DFT results

Crystal  Symmetry  Case  Method  Remark  Result
cubic ScRhCuZn  No. 216  -  optB88-vdW  -  volume 15 Å3/atom
hexagonal YRuSi  No. 187  -  PET-OMAD-S (machine-learned potential)  -  formation enthalpy -0.7 eV atom⁻¹
2H-Au  -  -  vdW-DF3-opt2  -  density of electronic states g(E) within roughly 0.2 eV on either side of the Fermi level 0.295 states/eV per atom; average band velocity magnitude at EF 13.16 10⁵ m/s
rhombohedral Mg₄ZnSe₅  No. 160  -  mBEEF  -  calculated minimum direct band gap 2.768 eV
rhombohedral NaLaIn₂Br₆  No. 146  -  PET-OMAD-S (machine-learned potential)  -  softest optical mode frequency at q = 0 (negative if unstable) 33.61 cm^-1
Ti5WAu2  P-4m2  -  LDA  -  calculated E_gap 0.0 eV
Li5AlO4  P2/m  -  TPSS  -  calculated minimum direct band gap 5.052 eV
triclinic NbIO₄F₂  No. 1  -  SevenNet-0+D3(BJ) (machine-learned potential)  -  Debye temperature ΘD from the average sound velocity 276.4 K
tetragonal Ga₂NAs  No. 115  [110]–[001] shear strain: +4.5%  r2SCAN  -  mean nearest-neighbour distance 2.155 Å; shortest Ga–neighbor distance in the first coordination shell 2.019 Å; longest Ga–neighbour distance in the first coordination sphere 2.379 Å
tetragonal BaZn₂GaSn  No. 107  -  SevenNet-0 (machine-learned potential)  doubtful: it relaxed to a cell whose proportions differ from the given one's by over 8%; without LO-TO splitting  top zone-centre optical mode 136 cm^-1
tetragonal YTiS  No. 129  -  HSE06  -  formation enthalpy -1.4 eV atom⁻¹
CrIr2  C2/m  -  HISS  -  net spin moment 0.0 μB per atom